KSn$_2$ (P6$_3$/mmc) was studied in r2SCAN meta-GGA, where its mean K Bader volume equals 21.8 Å^3 and its mean Sn Bader volume equals 35.8 Å^3. Within r2SCAN meta-GGA, MnNi$_{14}$Cu (P4/mmm) is found to have a worst-axis ρ$_{0λ}$ of 9.28 ×10⁻¹⁶ Ω m² and a spin polarization of the current of 71 %.